Co [P6₃/mmc], constant hydrostatic P = −2 GPa, (0001)[11̄00] shear, other σ_ij relaxed, stress and strain referenced to the state under P alone by GGA-PBEsol → ΔH_strain at 14% shear strain 47.8 meV per atom